Crystal, Case, Theory, Remark, Result
"α-Al₂O₃ (0001) (hydroxylated, bridging OH: 15.3 nm⁻²)", "W atom (in F4W; bonded to 4 F, and to 3 O of the surface) of the adsorbed product of the step O-H* + O-WF5* → (O)2WF4* + HF (earlier: WF6 binds at O-H and loses F as HF), coverage 0.73 per nm²", PBEsol ΔSCF on r²SCAN+rVV10 geometries, "not checked against measurements; the product may have lower forms; less sure, as electrons probably drifted into a level that the hole pulls down; less sure for a transition metal in a compound", W 4f7/2 CLS relative to W coordinated to 6 F in an isolated WF₆ molecule -5.03 eV
clean Mo(110), "W atom (in Cl2W; bonded to 2 Cl, and to 4 Mo of the surface) of reacted WCl6 (split into Cl2W (on Mo) and 4 × Cl (on Mo)), coverage 0.89 per nm²", r²SCAN ΔSCF on r²SCAN+rVV10 geometries, not checked against measurements; other products may be lower; less sure for a transition metal in a compound, "W 4f7/2 BE shift from W with 6 bonded Cl neighbors in WCl₆ vapor (WF of the adsorbate-free surface added) -7.38 eV; initial-state W 4f7/2 binding energy shift (vs. W bound to 6 Cl in gaseous WCl₆, work function of the adsorbate-free surface added) -4.55 eV; final-state (FS) term of the W 4f7/2 CLS (ref. W bound to 6 Cl in WCl₆ gas, adsorbate-free surface WF added) -2.83 eV"
bare Cu(111), "W atom (in Cl4W; bonded to 4 Cl, and to 4 Cu of the surface) of the adsorbed product of the step WCl5 → WCl4* + Cl*, coverage 1.14 per nm²", r²SCAN ΔSCF on r²SCAN+rVV10 geometries, not checked against measurements; may be in another magnetic state; the product may have lower forms; less sure for a transition metal in a compound, "W 4f7/2 BE shift from W with 6 bonded F neighbors in WF₆ vapor (WF of the adsorbate-free surface added) -9.63 eV; initial-state W 4f7/2 binding energy shift (vs. W bound to 6 F in gaseous WF₆, work function of the adsorbate-free surface added) -4.25 eV; final-state (FS) term of the W 4f7/2 CLS (ref. W bound to 6 F in WF₆ gas, adsorbate-free surface WF added) -5.38 eV"
α-cristobalite SiO2(101) with 4.9 single silanols per nm², "W atom (in Cl3HSW; bonded to 3 Cl and S, and to O of the surface) of the adsorbed product of the step O-WCl4* + H2S → O-WCl3(SH)* + HCl (earlier: WCl5 binds at O-H and loses Cl as HCl), coverage 0.61 per nm²", PBEsol ΔSCF on r²SCAN+rVV10 geometries, not checked against measurements; the product may have lower forms; about the mean of a spin-split line; less sure for a transition metal in a compound, W 4f7/2 CLS relative to W coordinated to 6 F in an isolated WF₆ molecule -4.49 eV